Task: estimate the r²SCAN result for phosphorus-doped SnO$_2$ (P42/mnm) with [P_Sn] = 5.7×10²⁰ cm⁻³ (2.08% of that sublattice) (neutral dopants in a periodic supercell, undoped r2SCAN lattice parameters, without SOC) (remark: not checked against measurements).
Answer: Fermi-surface band velocity as a fraction of the undoped band's, corrected for folding by the dopant superlattice 1.01, unfolded spectral weight at the Fermi level 97 %, P character of the band at the Fermi surface 1.5 % and projected weight of the undoped band on the atom to be replaced, at the Fermi surface 1.1 %

Q: What does LAK on r2SCAN geometries give for heavily doped InGaZnO$_4$ (R3m) in which 1.4×10²¹ lanthanum atoms per cm³ replace 11.1% of the zinc atoms (gallium and zinc occupying different crystal layers, neutral dopant superlattice, r2SCAN cell parameters of the undoped host, SOC excluded) (remark: not checked against measurements)?
A: The Fermi-surface band velocity as a fraction of the undoped band's, corrected for folding by the dopant superlattice is 0.99, the unfolded spectral weight at the Fermi level is 94 %, the La character of the band at the Fermi surface is 1.2 % and the projected weight of the undoped band on the atom to be replaced, at the Fermi surface is 0.9 %.

Task: estimate the HSE06 on r2SCAN geometries result for the P42/mnm phase of SnO$_2$ containing 1.1×10²¹ tellurium atoms per cm³ in place of 4.17% of its tin atoms (neutral dopants in a periodic supercell, undoped r2SCAN lattice parameters, without SOC) (remark: not checked against measurements).
Answer: relative conduction band velocity at E$_F$ assuming one electron per dopant (doped over undoped, with the dopant-array band-folding correction) 0.92, Bloch spectral weight of the unfolded CB where E$_F$ would lie if each dopant donated one electron 83 %, Te character of the conduction band at the Fermi level corresponding to one electron per dopant 2.5 % and conduction-band character from the original atom on the dopant site before substitution, at the one-electron-per-dopant Fermi level 2.3 %

Q: What does r²SCAN give for Sn-doped BAs (F-43m, 3.12% of B sites substituted, 1.1×10²¹ cm⁻³) (neutral dopants in a periodic supercell, undoped r2SCAN lattice parameters, without SOC) (remark: not checked against measurements)?
A: The Fermi-surface band velocity as a fraction of the undoped band's, corrected for folding by the dopant superlattice is 0.99, the unfolded spectral weight at the Fermi level is 85 %, the Sn character of the band at the Fermi surface is 7.1 % and the projected weight of the undoped band on the atom to be replaced, at the Fermi surface is 1.4 %.

Q: What does LAK on r2SCAN geometries give for Zn$_2$SnO$_4$ (P$_{4122}$) with Sb at 3.1×10²¹ cm⁻³ on 25% of Sn sites (neutral dopants in a periodic supercell, undoped r2SCAN lattice parameters, without SOC) (remark: not checked against measurements)?
A: The Fermi-surface band velocity as a fraction of the undoped band's, corrected for folding by the dopant superlattice is 0.93, the unfolded spectral weight at the Fermi level is 83 %, the Sb character of the band at the Fermi surface is 21 % and the projected weight of the undoped band on the atom to be replaced, at the Fermi surface is 5.7 %.

Task: estimate the r²SCAN result for CdTe (F-43m) with I on 1.56% of the Te sites (2.3×10²⁰ cm⁻³) (periodic array of neutral dopants, at the undoped r2SCAN+rVV10 lattice, no spin-orbit coupling) (remark: not checked against measurements).
Answer: Fermi-surface band velocity as a fraction of the undoped band's, corrected for folding by the dopant superlattice 0.99, unfolded spectral weight at the Fermi level 98 %, I character of the band at the Fermi surface 0.9 % and projected weight of the undoped band on the atom to be replaced, at the Fermi surface 0.9 %

Q: What does r²SCAN give for cubic SrTiO$_3$ (Pm-3m) containing 1.0×10²¹ cm⁻³ substitutional Ta on Ti sites (6.25% site fraction) (neutral dopants in a periodic supercell, undoped r2SCAN lattice parameters, without SOC) (remark: not checked against measurements; forms that distort the whole host were lower)?
A: The Fermi-surface band velocity as a fraction of the undoped band's, corrected for folding by the dopant superlattice is 1.01, the unfolded spectral weight at the Fermi level is 99 %, the Ta character of the band at the Fermi surface is 2.7 % and the projected weight of the undoped band on the atom to be replaced, at the Fermi surface is 6.1 %.

Task: estimate the TASK on r2SCAN geometries result for B-doped InP (F-43m, 6.25% of In sites substituted, 1.2×10²¹ cm⁻³) (ordered neutral dopants, r2SCAN+rVV10 lattice parameters of the pristine host, spin-orbit coupling neglected) (remark: not checked against measurements).
Answer: relative conduction band velocity at E$_F$ assuming one electron per dopant (doped over undoped, with the dopant-array band-folding correction) 0.94, Bloch spectral weight of the unfolded CB where E$_F$ would lie if each dopant donated one electron 70 %, B character of the conduction band at the Fermi level corresponding to one electron per dopant 6.0 % and conduction-band character from the original atom on the dopant site before substitution, at the one-electron-per-dopant Fermi level 3.3 %

Q: What does LAK on r2SCAN geometries give for crystalline InGaZnO$_4$ (R3m) containing 7.7×10²⁰ cm⁻³ of substitutional Sc on 6.25% of the Zn positions (gallium and zinc occupying different crystal layers, neutral dopant superlattice, r2SCAN cell parameters of the undoped host, SOC excluded) (remark: not checked against measurements)?
A: The Fermi-surface band velocity as a fraction of the undoped band's, corrected for folding by the dopant superlattice is 0.99, the unfolded spectral weight at the Fermi level is 99 %, the Sc character of the band at the Fermi surface is 0.4 % and the projected weight of the undoped band on the atom to be replaced, at the Fermi surface is 0.5 %.

Q: What does TASK on r2SCAN geometries give for Si-substituted GaP (F-43m, 3.12% Si occupancy on the Ga site, 7.7×10²⁰ cm⁻³) (neutral dopants in a periodic supercell, undoped r2SCAN lattice parameters, without SOC) (remark: not checked against measurements)?
A: The Fermi-surface band velocity as a fraction of the undoped band's, corrected for folding by the dopant superlattice is 0.94, the unfolded spectral weight at the Fermi level is 79 %, the Si character of the band at the Fermi surface is 5.0 % and the projected weight of the undoped band on the atom to be replaced, at the Fermi surface is 1.9 %.

Task: estimate the LAK on r2SCAN geometries result for In2O3 (Ia-3) with Lu on 1.56% of the In sites (4.8×10²⁰ cm⁻³) (periodic array of neutral dopants, site beside 6 O, at the undoped r2SCAN lattice, site symmetry 2, no spin-orbit coupling) (remark: not checked against measurements; another form is close in energy, and other methods may prefer it).
Answer: relative conduction band velocity at E$_F$ assuming one electron per dopant (doped over undoped, with the dopant-array band-folding correction) 0.99, Bloch spectral weight of the unfolded CB where E$_F$ would lie if each dopant donated one electron 99 %, Lu character of the conduction band at the Fermi level corresponding to one electron per dopant 0.4 % and conduction-band character from the original atom on the dopant site before substitution, at the one-electron-per-dopant Fermi level 0.9 %

Task: estimate the LAK on r2SCAN geometries result for β-Ga2O3 (C2/m) with P on 1.67% of the Ga sites (6.3×10²⁰ cm⁻³) (periodic array of neutral dopants, site beside 4 O, at the undoped r2SCAN lattice, site symmetry m, no spin-orbit coupling) (remark: not checked against measurements).
Answer: Fermi-surface band velocity as a fraction of the undoped band's, corrected for folding by the dopant superlattice 0.99, unfolded spectral weight at the Fermi level 98 %, P character of the band at the Fermi surface 0.5 % and projected weight of the undoped band on the atom to be replaced, at the Fermi surface 0.8 %